Simulation summary

Crystal	Space group	System	Method	Remark	Result
TaRu3	-	(0001)-oriented film, about 9 Å thick	v2-sregTM	-	average DOS within approximately ±0.2 eV of the Fermi level 0.895 states/eV per atom
InGa3N3As	Cm	-	optB88-vdW	-	average DOS within approximately ±0.2 eV of the Fermi level 0.064 states/eV per atom
Zr2AuAg	P4mm	-	optB88-vdW	-	average DOS within approximately ±0.2 eV of the Fermi level 0.546 states/eV per atom; average Fermi velocity 4.917 10⁵ m/s
Ti2NbMoC4	R-3m	(11-20) surface, 6.1 Å film	DFT-r2SCAN	-	average DOS within approximately ±0.2 eV of the Fermi level 0.522 states/eV per atom
Mg5La2Y	I4/mmm	-	r2SCAN+SOC	-	average DOS within approximately ±0.2 eV of the Fermi level 0.823 states/eV per atom
VNi	P4/nmm	-	DFT-PBEsol	-	average DOS within approximately ±0.2 eV of the Fermi level 0.860 states/eV per atom; average Fermi velocity 2.821 10⁵ m/s; arithmetic mean of the Voigt and Reuss shear moduli 67.16 GPa; VRH Young's modulus 183.2 GPa; stiffness matrix element C11 267.1 GPa; stiffness matrix element C12 239.4 GPa
TiV5	-	(110) film, about 14 Å thick ({211} on the underlying cubic axes), with Cr for the outermost V	DFT (LDA)	-	average DOS within approximately ±0.2 eV of the Fermi level 1.499 states/eV per atom
Ba2RhNi	R3m	(11-20) surface, 8.5 Å film	DFT-r2SCAN	-	average DOS within approximately ±0.2 eV of the Fermi level 0.778 states/eV per atom; spin polarization P close to the Fermi level -13.71 %; highest spin moment of any atom 0.719 μB
WIrO4	Cmmm	(010) surface, 10.0 Å film	DFT (LDA)	-	average DOS within approximately ±0.2 eV of the Fermi level 0.387 states/eV per atom
VAl5	P6322	(10-10) surface, 8.4 Å film	r2SCAN+D3(BJ)	-	average DOS within approximately ±0.2 eV of the Fermi level 0.476 states/eV per atom; spin polarization P close to the Fermi level -8.69 %; highest spin moment of any atom 2.502 μB
Ba3In4Ge2	C2/m	(010) surface, 7.1 Å film	HISS	-	average DOS within approximately ±0.2 eV of the Fermi level 0.295 states/eV per atom
ScTiNi2	P4/mmm	(110) surface, 6.4 Å film	DFT-r2SCAN	-	average DOS within approximately ±0.2 eV of the Fermi level 0.704 states/eV per atom
BaSrPtZn	R3m	(11-20) surface, 4.4 Å film	rMS-RPBEl	-	average DOS within approximately ±0.2 eV of the Fermi level 0.359 states/eV per atom
Ni2AgSi	P4/mmm	-	SCAN+rVV10	-	average DOS within approximately ±0.2 eV of the Fermi level 0.363 states/eV per atom; average Fermi velocity 5.837 10⁵ m/s
HfZrCTe	P-3m1	(11-20) surface, 3.5 Å film	rev-vdW-DF2	-	average DOS within approximately ±0.2 eV of the Fermi level 0.824 states/eV per atom
TiNbMnRu	F-43m	(110) surface, 8.6 Å film	r2SCAN+rVV10	doubtful: a missing or small moment may come from starting with too little spin, or none	average DOS within approximately ±0.2 eV of the Fermi level 0.697 states/eV per atom
LaMn2SiN	Cmcm	(100) surface, 3.8 Å film	DFT-HSE06	not the ground state	average DOS within approximately ±0.2 eV of the Fermi level 0.400 states/eV per atom; highest spin moment of any atom 3.187 μB
Mn5Ga6	Immm	(001) surface, 5.9 Å film	DFT-PBEsol	-	average DOS within approximately ±0.2 eV of the Fermi level 0.794 states/eV per atom; highest spin moment of any atom 3.301 μB
CrTiCN	P4mm	-	DFT-PBEsol	-	average DOS within approximately ±0.2 eV of the Fermi level 0.422 states/eV per atom; spin polarization P close to the Fermi level 16.93 %; arithmetic mean of the Voigt and Reuss shear moduli 170.7 GPa; VRH Young's modulus 426.1 GPa; stiffness matrix element C11 516.7 GPa; stiffness matrix element C12 210.6 GPa
InSb2Se	R3m	-	DFT (LDA)	-	average DOS within approximately ±0.2 eV of the Fermi level 0.410 states/eV per atom; average Fermi velocity 6.015 10⁵ m/s
MnGeTe3	R-3	sheet, 1 layer	mBEEF	-	average DOS within approximately ±0.2 eV of the Fermi level 0.526 states/eV per atom; spin polarization P close to the Fermi level 99.90 %; highest spin moment of any atom 4.147 μB
Zr2Zn3	P4/mbm	(100) surface, 12.9 Å film	DFT-PBEsol	-	average DOS within approximately ±0.2 eV of the Fermi level 0.650 states/eV per atom
AgAuSn	F-43m	(110) surface, 11.3 Å film	DFT-HSE06	doubtful	average DOS within approximately ±0.2 eV of the Fermi level 0.411 states/eV per atom
PtAg2	P-3m1	(10-11) surface, 6.9 Å film	DFT (LDA)	-	average DOS within approximately ±0.2 eV of the Fermi level 0.465 states/eV per atom